Computed values

- single ruthenium adatom on Mo(110) whose surface layer is a quarter Ge: r2SCAN+rVV10 (remark: not checked against measurements; the added element's arrangement is assumed) lowest hopping diffusion barrier 0.708 eV, activation barrier for atomic exchange between the adatom and the surface layer 0.442 eV
- single copper adatom on Ru(0001) whose surface layer is a quarter Sb: r2SCAN+rVV10 (remark: not checked against measurements; the slab's magnetism may be an artefact; the added element's arrangement is assumed) lowest hopping diffusion barrier 0.571 eV, activation barrier for atomic exchange between the adatom and the surface layer 0.908 eV
- a single Ni adatom on monolayer MoS2 under 1.5% of biaxial tension: rev-vdW-DF2 (remark: the same calculation in r2SCAN+rVV10 missed its lab check on barriers) lowest hopping diffusion barrier 0.789 eV
- single Co adatom on 1L-MoTe2: GGA-PBEsol (remark: the same calculation in r2SCAN+rVV10 missed its lab check on barriers; the adatom is metastable, as it's lower once it enters or rearranges the surface; assumes that the spin changes freely along the path) lowest hopping diffusion barrier 1.368 eV
- a single Co adatom on Cu(111) under 1.5% of biaxial tension: GGA-PBEsol (remark: not checked against measurements) lowest hopping diffusion barrier 0.055 eV
- single titanium atom on the (110) face of tungsten: RPBE (remark: the same calculation in r2SCAN+rVV10 missed its lab check on barriers) lowest hopping diffusion barrier 0.472 eV
- one adsorbed gold atom on a dimerized Si(100)-(2×1) surface whose dimer atoms each carry a single hydrogen atom: HSE06//r2SCAN+rVV10 (remark: the same calculation in r2SCAN+rVV10 missed its lab check on barriers) lowest hopping diffusion barrier 0.848 eV
- single copper atom on the (100) face of tantalum: RPBE (remark: the same calculation in r2SCAN+rVV10 missed its lab check on barriers) lowest hopping diffusion barrier 0.534 eV
- single copper atom on the (100) face of rhodium: RPBE (remark: the same calculation in r2SCAN+rVV10 missed its lab check on barriers) lowest hopping diffusion barrier 0.534 eV
- isolated Ru adatom on strained Co(0001) (in-plane ε_xx = ε_yy = −1.5%): r2SCAN+rVV10 (remark: not checked against measurements) lowest hopping diffusion barrier 0.054 eV
- single fluorine atom on the (111) face of iridium: GGA-PBEsol (remark: the same calculation in r2SCAN+rVV10 missed its lab check on barriers) lowest hopping diffusion barrier 0.279 eV
- single Ta_ad on TiN(111) + 1 ML O (adlayer at the next N lattice positions): rev-vdW-DF2 (remark: the same calculation in r2SCAN+rVV10 missed its lab check on barriers; an idealized termination) lowest hopping diffusion barrier 1.211 eV
- single hydrogen atom on the (111) face of silver: GGA-PBEsol (remark: the same calculation in r2SCAN+rVV10 missed its lab check on barriers) lowest hopping diffusion barrier 0.119 eV
- single O adatom on clean α-Al2O3(0001): GGA-PBEsol (remark: the same calculation in r2SCAN+rVV10 missed its lab check on barriers) lowest hopping diffusion barrier 1.372 eV
- a single Si adatom on bare cubic TaN(100), distorted: r2SCAN+rVV10 (remark: this method missed its lab check on barriers; the adatom is metastable, as it's lower once it enters or rearranges the surface; it may sink or react before it hops; the slab's magnetism may be an artefact; a soft, vacancy-free slab, unlike the real crystal) lowest hopping diffusion barrier 1.311 eV, hopping diffusion barrier E_hop along the next-easiest direction after the easiest 1.315 eV